We ran G0W0@ωB97X-D3(BJ)//ωB97X-D3(BJ) on gaseous GeH2(C2H4) (name: (ethylene)dihydridogermanium) (remark: not checked against measurements) and found that its EB of occupied level 8 (numbered from the HOMO, degenerate levels grouped) is 20.3 eV and its EB of occupied level 9 (numbered from the HOMO, degenerate levels grouped) is 25.3 eV. When gaseous AlMe2(OSiMe3) (name: dimethyl(trimethylsiloxo)aluminium) is calculated with G0W0@ωB97X-D3(BJ)//ωB97X-D3(BJ) (remark: not checked against measurements), the EB of occupied level 8 (numbered from the HOMO, degenerate levels grouped) is 14.3 eV, the EB of occupied level 9 (numbered from the HOMO, degenerate levels grouped) is 14.6 eV, the EB of occupied level 10 (numbered from the HOMO, degenerate levels grouped) is 16.7 eV, the EB of occupied level 11 (numbered from the HOMO, degenerate levels grouped) is 21.9 eV, the EB of occupied level 12 (numbered from the HOMO, degenerate levels grouped) is 22.8 eV and the EB of occupied level 13 (numbered from the HOMO, degenerate levels grouped) is 29.3 eV. We ran G0W0@ωB97X-D3(BJ)//ωB97X-D3(BJ) on gaseous TeMe(OtBu) (name: (tert-butoxo)(methyl)tellurium) (remark: not checked against measurements) and found that its EB of occupied level 8 (numbered from the HOMO, degenerate levels grouped) is 14.0 eV, its EB of occupied level 9 (numbered from the HOMO, degenerate levels grouped) is 14.6 eV, its EB of occupied level 10 (numbered from the HOMO, degenerate levels grouped) is 15.4 eV, its EB of occupied level 11 (numbered from the HOMO, degenerate levels grouped) is 15.8 eV, its EB of occupied level 12 (numbered from the HOMO, degenerate levels grouped) is 17.6 eV and its EB of occupied level 13 (numbered from the HOMO, degenerate levels grouped) is 19.4 eV. We ran G0W0@ωB97X-D3(BJ)//ωB97X-D3(BJ) on gaseous AlBr3(NCMe) (name: (acetonitrile)tribromoaluminium) (remark: not checked against measurements) and found that its EB of occupied level 8 (numbered from the HOMO, degenerate levels grouped) is 18.0 eV, its EB of occupied level 9 (numbered from the HOMO, degenerate levels grouped) is 19.6 eV, its EB of occupied level 10 (numbered from the HOMO, degenerate levels grouped) is 23.2 eV, its EB of occupied level 11 (numbered from the HOMO, degenerate levels grouped) is 26.9 eV and its EB of occupied level 12 (numbered from the HOMO, degenerate levels grouped) is 31.3 eV. When gaseous BMe3(AsH3) (name: (arsine)trimethylboron) is calculated with G0W0@ωB97X-D3(BJ)//ωB97X-D3(BJ) (remark: not checked against measurements), the EB of occupied level 8 (numbered from the HOMO, degenerate levels grouped) is 20.6 eV, the EB of occupied level 9 (numbered from the HOMO, degenerate levels grouped) is 21.9 eV and the EB of occupied level 10 (numbered from the HOMO, degenerate levels grouped) is 23.2 eV. When gaseous GaMe2(acac) (name: (acetylacetonato)dimethylgallium) is calculated with G0W0@ωB97X-D3(BJ)//ωB97X-D3(BJ) (remark: not checked against measurements), the EB of occupied level 8 (numbered from the HOMO, degenerate levels grouped) is 13.5 eV, the EB of occupied level 9 (numbered from the HOMO, degenerate levels grouped) is 13.6 eV, the EB of occupied level 10 (numbered from the HOMO, degenerate levels grouped) is 13.9 eV, the EB of occupied level 11 (numbered from the HOMO, degenerate levels grouped) is 14.6 eV, the EB of occupied level 12 (numbered from the HOMO, degenerate levels grouped) is 14.6 eV and the EB of occupied level 13 (numbered from the HOMO, degenerate levels grouped) is 14.9 eV. We ran G0W0@ωB97X-D3(BJ)//ωB97X-D3(BJ) on gaseous Sn(OMe)4 (name: tetramethoxotin) (remark: not checked against measurements) and found that its EB of occupied level 8 (numbered from the HOMO, degenerate levels grouped) is 16.0 eV, its EB of occupied level 9 (numbered from the HOMO, degenerate levels grouped) is 16.0 eV, its EB of occupied level 10 (numbered from the HOMO, degenerate levels grouped) is 17.7 eV, its EB of occupied level 11 (numbered from the HOMO, degenerate levels grouped) is 22.2 eV and its EB of occupied level 12 (numbered from the HOMO, degenerate levels grouped) is 30.5 eV. When gaseous InMe2Br (name: bromodimethylindium) is calculated with G0W0@ωB97X-D3(BJ)//ωB97X-D3(BJ) (remark: not checked against measurements), the EB of occupied level 8 (numbered from the HOMO, degenerate levels grouped) is 22.1 eV, the EB of occupied level 9 (numbered from the HOMO, degenerate levels grouped) is 22.9 eV, the EB of occupied level 10 (numbered from the HOMO, degenerate levels grouped) is 24.7 eV and the EB of occupied level 11 (numbered from the HOMO, degenerate levels grouped) is 24.8 eV. We ran G0W0@ωB97X-D3(BJ)//ωB97X-D3(BJ) on gaseous SbH(tBu)2 (name: bis(tert-butyl)hydridoantimony) (remark: not checked against measurements) and found that its EB of occupied level 8 (numbered from the HOMO, degenerate levels grouped) is 13.9 eV, its EB of occupied level 9 (numbered from the HOMO, degenerate levels grouped) is 14.4 eV, its EB of occupied level 10 (numbered from the HOMO, degenerate levels grouped) is 14.9 eV, its EB of occupied level 11 (numbered from the HOMO, degenerate levels grouped) is 15.2 eV, its EB of occupied level 12 (numbered from the HOMO, degenerate levels grouped) is 15.5 eV and its EB of occupied level 13 (numbered from the HOMO, degenerate levels grouped) is 17.0 eV. When gaseous Zn(CH2Ph)Cl (name: (benzyl)chlorozinc) is calculated with G0W0@ωB97X-D3(BJ)//ωB97X-D3(BJ) (remark: not checked against measurements), the EB of occupied level 8 (numbered from the HOMO, degenerate levels grouped) is 13.6 eV, the EB of occupied level 9 (numbered from the HOMO, degenerate levels grouped) is 14.1 eV, the EB of occupied level 10 (numbered from the HOMO, degenerate levels grouped) is 14.5 eV, the EB of occupied level 11 (numbered from the HOMO, degenerate levels grouped) is 15.6 eV, the EB of occupied level 12 (numbered from the HOMO, degenerate levels grouped) is 17.0 eV and the EB of occupied level 13 (numbered from the HOMO, degenerate levels grouped) is 17.6 eV. When gaseous InCl2(OEt) (name: dichloro(ethoxo)indium) is calculated with G0W0@ωB97X-D3(BJ)//ωB97X-D3(BJ) (remark: not checked against measurements), the EB of occupied level 8 (numbered from the HOMO, degenerate levels grouped) is 14.2 eV, the EB of occupied level 9 (numbered from the HOMO, degenerate levels grouped) is 15.1 eV, the EB of occupied level 10 (numbered from the HOMO, degenerate levels grouped) is 15.8 eV, the EB of occupied level 11 (numbered from the HOMO, degenerate levels grouped) is 16.7 eV, the EB of occupied level 12 (numbered from the HOMO, degenerate levels grouped) is 20.5 eV and the EB of occupied level 13 (numbered from the HOMO, degenerate levels grouped) is 24.1 eV. When gaseous Mg(tBu)2 (name: bis(tert-butyl)magnesium) is calculated with G0W0@ωB97X-D3(BJ)//ωB97X-D3(BJ) (remark: not checked against measurements), the EB of occupied level 8 (numbered from the HOMO, degenerate levels grouped) is 17.5 eV, the EB of occupied level 9 (numbered from the HOMO, degenerate levels grouped) is 21.9 eV and the EB of occupied level 10 (numbered from the HOMO, degenerate levels grouped) is 24.6 eV.